We ran r2SCAN+D3(BJ) on Al2InSeS2 (C2/m, no. 12) and found that its heat of formation is -0.87 eV/atom.